Simulation summary

tetragonal WFe₂Pt in I4̄m2 by DFT (r2SCAN) → distance between the nearest iron and platinum atoms 2.63 Å, distance between the nearest tungsten and iron atoms 2.63 Å
orthorhombic Ba₂InAl in Imm2 by DFT (r2SCAN) → DOS at the Fermi level 0.66 per eV per atom
monoclinic Ca₂ScMoO₆ in P2₁/c by hybrid DFT (HSE06) → calculated minimum direct band gap 1.43 eV
rhombohedral BiMg₂GaO₆ in R3 by DFT (r2SCAN) → mh* (ab plane) 3.4 m₀, hole mass parallel to the c-axis 2.9 m₀
monoclinic Ca₂SnSbO₆ in P2₁/m by DFT (r2SCAN) → Drude plasma energy ħΩ_p 2.32 eV, Fermi velocity vF (rms) 5.30 ×10⁵ m/s, λ × ρ0 51.6 ×10⁻¹⁶ Ω m², smallest intraband plasma frequency 1.28 eV, largest principal value of ωp 3.39 eV, ρλ product along the best axis 26.0 ×10⁻¹⁶ Ω m²
monoclinic SrLa₅Se₆ in C2/m by r2SCAN+rVV10 → C44 59.2 GPa, C55 58.7 GPa, C66 39.4 GPa, C15 -27.6 GPa, C25 28.0 GPa, C35 0.1 GPa
trigonal BaAgAlF₆ in P312 by DFT (r2SCAN) → modulus of rigidity 14.0 GPa, Young's modulus 38.9 GPa, Poisson's coefficient ν 0.39, theoretical density 4.39 g/cm3, B 53.4 GPa, A^U 2.9
Ni3CrSe4 in P-43m by hybrid DFT (HSE06) → calculated bandgap energy 0.00 eV
monoclinic Ti₉SnO₂₀ in C2/m by DFT (r2SCAN) → hole mass along the b-axis 1.7 m₀, effective mass of holes in a direction inclined at 25° to [101̄] 1.8 m₀, effective mass of holes in a direction inclined at 9° to [101] 2.5 m₀
monoclinic La₂NiGa in P2₁/m by DFT (r2SCAN) → mean Bader charge on lanthanum atoms 1.12 e, mean Bader charge on nickel atoms -1.15 e, mean Bader charge on gallium atoms -1.08 e
BaLaAlSe4 in P21/m by r2SCAN+rVV10 (remark: elastically unstable) → C11 76.4 GPa, C12 21.3 GPa, C13 28.2 GPa, C22 69.5 GPa, C23 17.3 GPa, C33 85.9 GPa
KNb(PO4)2 in C2/c by DFT (r2SCAN) → size of the Nb NMR quadrupolar coupling CQ 33.1 MHz, highest nuclear quadrupole resonance frequency of niobium 5.33 MHz, Vzz(P) -5.42 ×10²¹ V/m², η of the EFG at P 0.11
Ca5Si2As6 in Pbam by r2SCAN+SOC → valence-band spin splitting 0.00 meV, VB spin-splitting coefficient α 0.00 eV Å, magnitude of the conduction-band spin splitting 0.00 meV, spin-splitting parameter α of the conduction band 0.00 eV Å
cubic LaCu₁₂Be in Fm3̄c by DFT (r2SCAN) → interband part of Im ε(ω) at a photon energy of 0.5 eV 118, interband part of Im ε(ω) at a photon energy of 0.75 eV 70, interband part of Im ε(ω) at a photon energy of 1 eV 38, interband part of Im ε(ω) at a photon energy of 1.25 eV 27, interband part of Im ε(ω) at a photon energy of 1.5 eV 22, interband part of Im ε(ω) at a photon energy of 2 eV 11
Pd4Cu3Au in Pmma by DFT (r2SCAN) → DOS at the Fermi level 0.52 per eV per atom
Hf2TiNi2Pd2As4 in Pm by DFT (r2SCAN) → Vzz(Ti) -0.76 ×10²¹ V/m², η of the EFG at Ti 0.99, size of the Ti NMR quadrupolar coupling CQ 4.52 MHz, highest nuclear quadrupole resonance frequency of titanium 0.867 MHz
Li6CaBr8 in Fm-3m by r2SCAN+SOC → valence-band spin splitting 0.00 meV, VB spin-splitting coefficient α 0.00 eV Å, magnitude of the conduction-band spin splitting 0.00 meV, spin-splitting parameter α of the conduction band 0.00 eV Å
monoclinic KPbMnCl₆ in C2/c by r2SCAN+U+rVV10 → electron effective mass me* at 13° to [101] 4.0 m₀, b-axis electron effective mass 7.6 m₀, electron effective mass me* at 16° to [101̄] 17 m₀
GdH2Cl in R-3m by r2SCAN+rVV10 → ΔEf -1.41 eV atom⁻¹
monoclinic Ho₃NSe₃ in C2/c by r2SCAN shifted to the HSE06 gap (remark: 4f levels left out) → calculated onset energy in excess of the band gap Eg 0.64 eV, direct-transition absorption onset at α = 10 × 10⁴ cm⁻¹ 3.40 eV, linear absorption coefficient (direct transitions, 589 nm) 0.00 per μm, ideal solar cell efficiency η (thickness L = 0.5 μm, direct absorption) 4.7 %
MgAg14Sb in Amm2 by DFT (r2SCAN) → Ag 4d orbital occupancy per atom 9.9, silver 4d band centre (filled states only, Fermi level at zero) -4.82 eV, Sb 5s orbital occupancy per atom 1.8, antimony 5s band centre (filled states only, Fermi level at zero) -9.74 eV, Sb 5p orbital occupancy per atom 4.0, antimony 5p band centre (filled states only, Fermi level at zero) -3.89 eV
orthorhombic CsLiAmO₃ in Cmcm by DFT (r2SCAN) → electronic density of states N(EF) with SO coupling 0.31 per eV per atom
V2CoRhGe2 in Pm by DFT (r2SCAN) → mean atomic volume 14.8 A^3/atom
rhombohedral BaSrPdSi in R3m by r2SCAN+rVV10 → modulus of rigidity 7.6 GPa, Young's modulus 20.4 GPa, Poisson's coefficient ν 0.34, theoretical density 4.28 g/cm3, B 19.5 GPa, A^U 6.8
monoclinic Na₂CdUSe₄ in P2/m by r2SCAN+rVV10 → distance between the nearest uranium and selenium atoms 2.81 Å, distance between the nearest cadmium and selenium atoms 2.84 Å, distance between the nearest sodium and selenium atoms 2.93 Å
cubic ScIr₇ in Fm3̄m by DFT (r2SCAN) → modulus of rigidity 201 GPa, Young's modulus 499 GPa, Poisson's coefficient ν 0.24, theoretical density 19.9 g/cm3, B 323 GPa, A^U 0.26
rhombohedral Sr₃EuRhO₆ in R3̄c by DFT (r2SCAN) → distance between the nearest rhodium and oxygen atoms 2.08 Å, distance between the nearest europium and oxygen atoms 2.33 Å, distance between the nearest strontium and oxygen atoms 2.55 Å
monoclinic La₂CoSn₂ in C2/m by DFT (r2SCAN) → magnitude of the Co spin magnetic moment with spin-orbit coupling 1.73 μB
monoclinic Y₃In₂Al₄ in C2/m by DFT (r2SCAN) → Vzz(In) 6.66 ×10²¹ V/m², η of the EFG at In 0.02, size of the In NMR quadrupolar coupling CQ 124 MHz, highest nuclear quadrupole resonance frequency of indium 20.7 MHz
orthorhombic In₃Sn₄Bi in Pmn2₁ by DFT (r2SCAN) → Vzz(Bi) 12.0 ×10²¹ V/m², η of the EFG at Bi 0.35, size of the Bi NMR quadrupolar coupling CQ 123 MHz, highest nuclear quadrupole resonance frequency of bismuth 20.3 MHz
cubic Fr₂RbYBr₆ in Fm3̄m by r2SCAN+rVV10 → mean Bader charge on francium atoms 0.89 e, mean Bader charge on rubidium atoms 0.82 e, mean Bader charge on yttrium atoms 2.09 e, mean Bader charge on bromine atoms -0.78 e
C8H24N6NiO4 in P-1 by r2SCAN+rVV10 → Vzz(Ni) -4.45 ×10²¹ V/m², η of the EFG at Ni 0.06, size of the Ni NMR quadrupolar coupling CQ 17.4 MHz, highest nuclear quadrupole resonance frequency of nickel 8.73 MHz